Calculations on MgPd6O8 (Fm-3m, No. 225) with DFT (r2SCAN) yield a cell volume per atom of 14 Å^3/atom.
Calculations on the (112) surface of SrNiGa2Ge (I4mm) (no spin) with DFT (r2SCAN) yield a specific surface energy of 0.9 J/m².
With DFT (r2SCAN), we obtain for Zr4O2N3 (R-3m, No. 166) a G-modulus of 88 GPa and a Young's modulus of 225 GPa.
With DFT (r2SCAN), we obtain for the (110) facet of HfPdGe (F-43m, No. 216) a specific surface energy of 2.1 J/m².
With DFT (r2SCAN), we obtain for Sc2B3C (Pmma) a cell volume per atom of 9 Å^3/atom.
With hybrid DFT (HSE06), we obtain for ordered In0.25Al0.75P (I-42m, No. 121) a computed smallest direct gap of 2.39 eV.
Calculations on the (010) facet of La10Cu7O22 (Cmmm, No. 65) with r²SCAN+U+rVV10 yield an ionization potential of 5.8 eV.
Calculations on LaIrO3 (Pnma, No. 62) with r²SCAN, Reuss's bound at 300 K yield a B_R (300 K, r2SCAN) of 193.8 GPa.
Calculations on the H_i defect in NaBC (P6_3/mmc, No. 194) with the study of a defect (r²SCAN, against HSE06's band edges) yield an energy of formation of the defect with the Fermi energy at the gap centre, in the growth limit that favours it of 2.15 eV.
Calculations on Na2SrV4O12 (P4/nbm) with hybrid DFT (HSE06) yield a computed band-gap energy of 4.8 eV.
With DFT (r2SCAN), we obtain for Ta2FeCo5Be2 (P4/mbm, No. 127) a highest magnetic moment on any atom of 3.05 μB, a net magnetization of 0.65 T, an unsigned degree of spin polarisation at E_F of 45 % and an energy of the lowest non-ferromagnetic order relative to the ferromagnetic state of 21 meV per magnetic atom.
Calculations on BaMgGeO4 (P6_3, No. 173) with hybrid DFT (HSE06) yield a computed band-gap energy of 5.5 eV.
Calculations on Y2HfGeN2 (P63/mmc) with hybrid DFT (HSE06) yield a computed band-gap energy of 0.0 eV.
Calculations on Al17O24(AsO4) (R3, No. 146) with hybrid DFT (HSE06) yield a computed band-gap energy of 2.5 eV.
With r²SCAN+U+rVV10, we obtain for Cs2Ni5Al2O6(AsO4)2 (P-1, No. 2) (remark: the magnetic order is undecided) a highest magnetic moment on any atom of 1.69 μB, a net magnetization of 0.21 T and an energy of the lowest non-ferromagnetic order relative to the ferromagnetic state of -29 meV per magnetic atom.
With DFT (r2SCAN), we obtain for Heusler Ni2HfAl a cell volume per atom of 14 Å^3/atom.